Simulation summary

Calculations on Li3SbSe3 (space group R3c) with r²SCAN yield an energy separation between the two highest valence bands of 0.07 eV.

With GW (G0W0@r2SCAN), we obtain for Sm2O2S (space group P-3m1) (remark: 4f levels left out) a theoretical smallest direct band-gap energy Eg,dir of 5.02 eV, a Z_VBM of 0.79 and a quasi-particle pole strength at the conduction band bottom of 0.83.

With HSE06, we obtain for Cu2Mn3Sn(PO4)6 (space group P1) a theoretical smallest direct band-gap energy Eg,dir of 2.22 eV and a theoretical fundamental gap including spin–orbit effects of 1.77 eV.

Calculations on ScMg5Ag6 (space group Immm) with r²SCAN yield a C11 of 132 GPa, a C12 of 59.2 GPa, a C13 of 23.1 GPa, a C22 of 94.2 GPa, a C23 of 64.2 GPa and a C33 of 131 GPa.

With r²SCAN, we obtain for Ca2NiRh4As3 (space group P-4m2) an electric field gradient (EFG) Vzz at calcium nuclei of -0.70 ×10²¹ V/m², an asymmetry parameter of the electric field gradient at Ca of 0.21, an absolute value of eQV_zz/h at the calcium nucleus of 0.689 MHz, a highest-frequency Ca NQR line of 0.147 MHz, an electric field gradient (EFG) Vzz at nickel nuclei of 1.72 ×10²¹ V/m² and an asymmetry parameter of the electric field gradient at Ni of 0.00.

With r²SCAN, we obtain for Zr2GaSb3 (space group P-4m2) a shear modulus of 67.4 GPa, a tensile modulus of 164 GPa, a Poisson's ratio of 0.22, a mass density of 7.57 g/cm³, a bulk modulus −V(∂P/∂V) of 97.4 GPa and a universal elastic anisotropy index of 0.20.

With r2SCAN+U, we obtain for K2VO(P2O7) (space group P4bm) an absolute value of eQV_zz/h at the vanadium nucleus of 11.3 MHz, a highest-frequency V NQR line of 2.42 MHz, an electric field gradient (EFG) Vzz at phosphorus nuclei of 5.79 ×10²¹ V/m² and an asymmetry parameter of the electric field gradient at P of 0.62.

Calculations on queitite (Pb4Zn2Si3O11(SO4)) with r²SCAN yield a ratio of bulk to shear moduli (K/G) of 2.02, a vl of 3.85 km s⁻¹, a speed of sound (transverse waves) of 2.10 km s⁻¹, an average elastic wave velocity vm of 2.34 km s⁻¹, a ΘD of 287 K and a minimum lattice thermal conductivity κ_min of 0.76 W/m·K.

Calculations on CoFeSb4O12 (space group Cmmm) with r2SCAN+U yield an average spin moment per Co atom including induced moments of 3 μB and an average spin moment per Fe atom including induced moments of 4 μB.

Calculations on K4AgF5 (space group I4/m) with r2SCAN shifted to the HSE06 gap yield a n∞ of 1.46, an optical dielectric constant of 2.14, a real part of the complex refractive index at 589 nm of 1.47, a long-wavelength birefringence of 0.008, a Δn(589 nm) of 0.010 and an Abbe no. of 71.

With r2SCAN+U, we obtain for Ba3Co2RuO9 (space group Cm) a C11 of 202 GPa, a C12 of 71.9 GPa, a C13 of 58.7 GPa, a C22 of 199 GPa, a C23 of 58.1 GPa and a C33 of 250 GPa.

Calculations on YMgPt4 (space group F-43m) with r²SCAN yield an optical dielectric constant (real part, 633 nm) of 0.22 and an ε″(633 nm) of 19.